Simulation summary

Formula & System & Functional & Result \\
\hline
the first transition state in the aqueous cleavage of the Si-C bond of Si(OH)3-CH2NH2 (a cluster model of a low-k film, as made or after a plasma) by HF2⁻ & 3 further explicit waters, etchant at 1 mol/L, associative path; at this point: Si-F forms & ωB97M-V/SMD//B3LYP-D4 & WBI of the Si–C bond to the leaving group 0.72; net atomic charge of the silicon centre from intrinsic atomic orbitals 1.81 e; leaving C atom charge (IAO) -0.58 e; Wiberg bond index (WBI) for the incipient Si–F bond 0.20 \\
first transition state in the aqueous cleavage of the Si-C bond of Si(OH)3-CH2SiH3 (a cluster model of SiC or SiCO) by HF2⁻ & 2 further explicit waters, etchant at 1 mol/L, associative path; at this point: Si-F forms & ωB97M-V/SMD//B3LYP-D4 & WBI of the Si–C bond to the leaving group 0.76; net atomic charge of the silicon centre from intrinsic atomic orbitals 1.82 e; leaving C atom charge (IAO) -1.12 e; Wiberg bond index (WBI) for the incipient Si–F bond 0.19 \\
the first transition state in the aqueous cleavage of the Si-C bond of Si(OH)3-CH2NH2 (a cluster model of a low-k film, as made or after a plasma) by acid hydrolysis with H3O⁺ & 3 further explicit waters, etchant at 1 mol/L, associative path; at this point: Si-O forms & ωB97M-V/SMD//B3LYP-D4 & WBI of the Si–C bond to the leaving group 0.74; net atomic charge of the silicon centre from intrinsic atomic orbitals 1.80 e; leaving C atom charge (IAO) -0.57 e; Wiberg bond index (WBI) for the incipient Si–O bond 0.21 \\
first transition state in the aqueous cleavage of the Si-C bond of Si(OH)3-CH3 (a cluster model of a low-k organosilicate) by F⁻ with NH4⁺ & 3 further explicit waters, etchant at 1 mol/L, its parts already together, associative path; at this point: Si-F forms & ωB97M-V/SMD//B3LYP-D4 & WBI of the Si–C bond to the leaving group 0.79; net atomic charge of the silicon centre from intrinsic atomic orbitals 1.82 e; leaving C atom charge (IAO) -0.93 e; Wiberg bond index (WBI) for the incipient Si–F bond 0.19 \\
second transition state in the aqueous cleavage of the Si-C bond of Si(OH)2F-CH2SiH3 (a cluster model of SiC or SiCO) by HF2⁻ & 3 further explicit waters, etchant at 1 mol/L, associative path; at this point: Si-C breaks and H transfer & ωB97M-V/SMD//B3LYP-D4 & WBI of the Si–C bond to the leaving group 0.44; net atomic charge of the silicon centre from intrinsic atomic orbitals 1.92 e; leaving C atom charge (IAO) -1.09 e \\
Si(NH$_{2}$)$_{3}$-CH$_{2}$SiH$_{3}$ cluster model of SiCN at the first transition state of silicon–carbon bond scission by OH⁻ in water & 3 further explicit waters, etchant at 1 mol/L, associative path; at this point: Si-O forms & ωB97M-V/SMD//B3LYP-D4 & WBI of the Si–C bond to the leaving group 0.73; net atomic charge of the silicon centre from intrinsic atomic orbitals 1.64 e; leaving C atom charge (IAO) -1.09 e; Wiberg bond index (WBI) for the incipient Si–O bond 0.20 \\
intermediate in the aqueous cleavage of the Si-C bond of Si(OH)3-CH=CH2 (a cluster model of a low-k film, as made or after a plasma) by HF & 3 further explicit waters, etchant at 1 mol/L, associative path; at this point: adduct & ωB97M-V/SMD//B3LYP-D4 & WBI of the Si–C bond to the leaving group 0.72; net atomic charge of the silicon centre from intrinsic atomic orbitals 1.81 e; leaving C atom charge (IAO) -0.60 e; Wiberg index of the Si–F bond just formed 0.45 \\
the intermediate in the aqueous cleavage of the Si-C bond of SiF3-CH3 (a cluster model of a low-k organosilicate) by water (helped by NH3) & 3 further explicit waters, etchant at 1 mol/L, associative path; at this point: adduct & ωB97M-V/SMD//B3LYP-D4 & WBI of the Si–C bond to the leaving group 0.79; net atomic charge of the silicon centre from intrinsic atomic orbitals 1.89 e; leaving C atom charge (IAO) -0.93 e; Wiberg index of the Si–O bond just formed 0.70 \\
first transition state in the aqueous cleavage of the Si-C bond of Si(CH2SiH3)2(OH)-CH2SiH3 (a cluster model of SiC or SiCO) by HF & 3 further explicit waters, etchant at 1 mol/L, dissociative path; at this point: H transfer & ωB97M-V/SMD//B3LYP-D4 & WBI of the Si–C bond to the leaving group 0.54; net atomic charge of the silicon centre from intrinsic atomic orbitals 1.63 e; leaving C atom charge (IAO) -1.09 e \\
first transition state in the aqueous cleavage of the Si-C bond of Si(OH)3-CH2SiH3 (a cluster model of SiC or SiCO) by F⁻ & 1 further explicit water, etchant at 1 mol/L, associative path; at this point: Si-F forms & ωB97M-V/SMD//B3LYP-D4 & WBI of the Si–C bond to the leaving group 0.75; net atomic charge of the silicon centre from intrinsic atomic orbitals 1.82 e; leaving C atom charge (IAO) -1.12 e; Wiberg bond index (WBI) for the incipient Si–F bond 0.21 \\
intermediate in the aqueous cleavage of the Si-C bond of Si(OH)3-CH2SiH3 (a cluster model of SiC or SiCO) by OH⁻ & 4 further explicit waters, etchant at 1 mol/L, associative path; at this point: adduct & ωB97M-V/SMD//B3LYP-D4 & WBI of the Si–C bond to the leaving group 0.73; net atomic charge of the silicon centre from intrinsic atomic orbitals 1.76 e; leaving C atom charge (IAO) -1.10 e \\
the second intermediate in the aqueous cleavage of the Si-C bond of Si(OH)F2-CH3 (a cluster model of a low-k organosilicate) by HF2⁻ & 3 further explicit waters, etchant at 1 mol/L, associative path; at this point: adduct & ωB97M-V/SMD//B3LYP-D4 & WBI of the Si–C bond to the leaving group 0.71; net atomic charge of the silicon centre from intrinsic atomic orbitals 1.86 e; leaving C atom charge (IAO) -0.91 e \\
second transition state in the aqueous cleavage of the Si-C bond of Si(OH)3-CH3 (a cluster model of a low-k organosilicate) by water (helped by NH3) & 3 further explicit waters, etchant at 1 mol/L, associative path; at this point: Si-C breaks and H transfer & ωB97M-V/SMD//B3LYP-D4 & WBI of the Si–C bond to the leaving group 0.19; net atomic charge of the silicon centre from intrinsic atomic orbitals 1.89 e; leaving C atom charge (IAO) -1.05 e \\
first transition state in the aqueous cleavage of the Si-C bond of Si(CH3)2(OH)-CH3 (a cluster model of a low-k organosilicate) by acid hydrolysis with H3O⁺ & 3 further explicit waters, etchant at 1 mol/L, dissociative path; at this point: Si-C breaks and 2 H transfers & ωB97M-V/SMD//B3LYP-D4 & WBI of the Si–C bond to the leaving group 0.48; net atomic charge of the silicon centre from intrinsic atomic orbitals 1.65 e; leaving C atom charge (IAO) -0.89 e \\
intermediate in the aqueous cleavage of the Si-C bond of SiF3-CH3 (a cluster model of a low-k organosilicate) by acid hydrolysis with H3O⁺ & 6 further explicit waters, etchant at 1 mol/L, associative path; at this point: adduct & ωB97M-V/SMD//B3LYP-D4 & WBI of the Si–C bond to the leaving group 0.79; net atomic charge of the silicon centre from intrinsic atomic orbitals 1.90 e; leaving C atom charge (IAO) -0.93 e; Wiberg index of the Si–O bond just formed 0.69 \\
second intermediate in the aqueous cleavage of the Si-C bond of SiF3-CH2SiH3 (a cluster model of SiC or SiCO) by water & 3 further explicit waters, in pure water, associative path; at this point: adduct & ωB97M-V/SMD//B3LYP-D4 & WBI of the Si–C bond to the leaving group 0.75; net atomic charge of the silicon centre from intrinsic atomic orbitals 1.92 e; leaving C atom charge (IAO) -1.13 e; Wiberg index of the Si–O bond just formed 0.65 \\